H_i in a-In2O3, EF at CBM, ½H2 as reference state, 180-atom structure no. 2 by HISS (remark: a learned potential made the glass; not checked against measurements) -> formation energy of the energetically most favourable site, charge +1 -1.46 eV, minimum E_form over sites (q = -1, non-hydride structures omitted at q = -1) 0.72 eV